First-principles data

Calculations on BaTiO3 (barium titanate) [P4mm] (on the lattice of PbTiO3) with PBE (remark: doubtful) yield a mean bond length between the Ba site and its 4 nearest neighbours of 2.726 Å.